an ordered YTe₀.₅S₀.₅(112̄0) slab [No. 194] (8.0 Å thick film) was studied in r2SCAN+SOC, where its D(E) averaged from about 0.2 eV below to about 0.2 eV above EF equals 0.638 states/eV per atom.
Within HSE06 hybrid DFT, a neutral C vacancy (VC) (next to 3 Hf and 3 Ta) in Hf₃Ta₄NbC₈ [No. 10] (32-atom supercell, referenced to the pure elements) (remark: doubtful: it includes the strain energy of another functional's geometry) is found to have a formation energy E_f of 1.28 eV.